When W2GaC(10-12) surface (space group P63/mmc) is calculated with r²SCAN, the specific surface energy is 1.89 J/m2. When Ho2NiMnO6 double perovskite is calculated with r2SCAN+U, the K0 is 200 GPa. We ran r2SCANh on BeHgGe2As4 (space group I-4) and found that its calculated direct gap Eg^dir is 0.95 eV, its calculated band gap with SOC is 0.82 eV, its density is 6.11 g cm⁻³ and its decomposition energy (negative if stable) is 52 meV per atom. When CeNiIn (space group P-62m) is calculated with GGA-PBEsol, the formation energy is -0.44 eV per atom. When Ti2ZnGe3 (space group Amm2) is calculated with r²SCAN, the net magnetic moment μ is 0.00 μ_B/atom. We ran DD-r2SCANH with spin-orbit coupling on Ba2HfS4 (space group I4/mmm) and found that its calculated band gap is 2.10 eV. We ran r²SCAN on Ta5GaSn2 (space group I4/mcm) and found that its mean atomic volume is 18.1 Å^3/atom. When MgMo2O7 (space group Pa-3) is calculated with r2SCAN+U, the formation energy is -2.18 eV per atom. When Mg4ZnSe5 (space group R3m) is calculated with r²SCAN, the density is 3.62 g cm⁻³, the decomposition energy (negative if stable) is 14 meV per atom and the cohesive energy is 3.43 eV per atom. When Er3Pt2Si3 (space group Cmcm) is calculated with time-dependent r2SCAN, the position of the main maximum of −Im(1/ε) in TD-DFT is 17.7 eV. When Y3Ni4Ga4 (space group Immm) is calculated with r²SCAN, the net magnetic moment μ is 0.00 μ_B/atom. When lead hexaselenohypodiphosphate (Pb2P2Se6) (space group P21/c) is calculated with r2SCAN+rVV10, the modulus of rigidity (G) is 16 GPa and the elastic modulus is 41 GPa. We ran HSE06 on KTiPSe5 (space group C2/m) and found that its calculated direct gap Eg^dir is 1.76 eV. We ran r2SCAN+rVV10 on Y3NiSn2 (space group Pnma) (remark: the magnetic order is undecided) and found that its net magnetic moment μ is 0.13 μ_B/atom. When Cs2TeS2 (space group Cmc21) is calculated with r2SCAN+rVV10, the net magnetic moment μ is 0.00 μ_B/atom. When Cd4ZnS5 (space group R3m) is calculated with HSE06, the calculated direct gap Eg^dir is 2.23 eV. We ran r²SCAN on CaIrIn4(001) surface (space group Pmma) and found that its specific surface energy is 0.93 J/m2. When Ba2AgInO4 (space group P4/mmm) is calculated with r²SCAN, the mean atomic volume is 18.6 Å^3/atom. When Mg3SeS2(010) surface (space group Cc) is calculated with r²SCAN, the specific surface energy is 0.60 J/m2. When Sc5GeSe5 (space group C2/m) is calculated with phonons alone in r2SCAN, at 300 K, the conduction-electron mean free path at 300 K calculated with r2SCAN plus any correction for spin-orbit interaction is 12.1 nm and the ρph(300 K) from r2SCAN with any SOC correction is 28.42 μΩ cm. We ran Boltzmann equation in r2SCAN+U on CaCu2O3 (space group Pmmn) and found that its coherence fraction κC/κL at 300 K (r2SCAN+U, BTE) is 4.27 % and its mean relative phonon linewidth at 300 K (r2SCAN+U) is 2.3 %. We ran r²SCAN on Ga2SiO5 (space group Pnnm) and found that its formation energy is -2.42 eV per atom. We ran GGA-PBEsol on Ag2BiCuSe4 (space group I-4) and found that its modulus of rigidity (G) is 11 GPa and its elastic modulus is 32 GPa. When Cs2GeTe3 (space group C2/m) is calculated with r2SCAN+rVV10, the modulus of rigidity (G) is 4 GPa and the elastic modulus is 11 GPa. When wurtzite-derived zinc antimony nitride is calculated with r²SCAN, the modulus of rigidity (G) is 70 GPa and the elastic modulus is 181 GPa. When Rb2HfO3 (space group Pnma) is calculated with Slack's formula on r2SCAN's elastic constants, the Slack-model lattice thermal conductivity κL at 300 K is 0.8 W m-1 K-1. When ZrBi2 (space group Pnnm) is calculated with r2SCAN+rVV10, the formation energy is -0.39 eV per atom. We ran r²SCAN on L12 Fe3Ge(111) surface and found that its E_vac − EF is 4.65 eV. We ran r²SCAN on Dy5As4S (space group I4/m) and found that its lowest principal value of ρe-ph at 300 K from r2SCAN with any correction for spin-orbit interaction is 18.14 μΩ cm. When scandium digermanide (ScGe2) (space group Cmcm) is calculated with Meep, on r2SCAN, the dense-line contrast of the mask is 92.0 % and the best focus (BF) difference between two pitches on the photomask is 10.5 nm. When Cs2MnTe2 (space group Ibam) (temperature: 300) is calculated with GGA-PBEsol (remark: without scattering by spins), the largest eigenvalue of the κl tensor at 300 K (Peierls–Boltzmann equation, DFT-PBEsol) is 0.97 W m-1 K-1, the directionally averaged isotopically pure lattice thermal conductivity κ_lat at 300 K from the Boltzmann transport equation with the PBEsol functional is 0.59 W m-1 K-1, the PBEsol lattice thermal conductivity κa at T = 300 K from the Peierls–Boltzmann equation is 0.44 W m-1 K-1, the κph,b (300 K, PBEsol BTE) is 0.35 W m-1 K-1 and the κL along the c axis at 300 K from the phonon BTE with PBEsol is 0.97 W m-1 K-1. We ran HSE06 on LiGaGeO4 (space group Imma) and found that its net magnetic moment μ is 0.00 μ_B/atom.